Computed values

thermal ALD of Rh on Rh(111) from Rh(CH2CHCHCH2)Cp, then CH3CH(CH3)OH, doses: 10 Pa for 2 s then 100 Pa for 10 s, with 5 s purges by a mean-field microkinetic model on rev-vdW-DF2 (worse than guessing on published processes) (remark: this model missed its lab check; the precursor already loosens a ligand as it lands; the model has no sink for the precursor's carbon, so any that stays limits growth; no growth of Rh, with solid C favoured; that may be false, as this functional puts deposition too far uphill; not yet steady) => net growth per cycle (GPC) of Rh at 400 °C 0.0077 atoms/nm²